Computed values

According to BEEF-vdW (VASP, free layers: 2, k points: 12, layers: 4), the O₂/Ti(0001) system without coadsorbates has a dissociation barrier of O₂ of 0.00 eV, an E_ads(O₂, dissociative) of -11.51 eV and a work function Φ before O₂ reaches the surface of 4.53 eV. According to r²SCAN (our DFT code, free layers: 2, layers: 4), O₂ on a Ru(0001)-supported Rh monolayer precovered with 1/4 ML of oxygen has a dissociation barrier of O₂ of 0.00 eV, an E_ads(O₂, dissociative) of -2.45 eV and a work function Φ before O₂ reaches the surface of 5.57 eV. According to BEEF-vdW (Quantum ESPRESSO, free layers: 2, k points: 12, layers: 4), O₂ on (111)-oriented rhodium with an oxygen adlayer of 3/4 monolayer has a dissociation barrier of O₂ of 1.25 eV, an E_ads(O₂, dissociative) of -0.89 eV and a work function Φ before O₂ reaches the surface of 6.86 eV. At the BEEF-vdW (Quantum ESPRESSO, free layers: 2, k points: 12, layers: 4) level, O₂ on +2%-strained Pt(111) at an oxygen coverage of 1/4 ML shows a dissociation barrier of O₂ of 0.28 eV, an E_ads(O₂, dissociative) of -1.20 eV and a work function Φ before O₂ reaches the surface of 6.00 eV.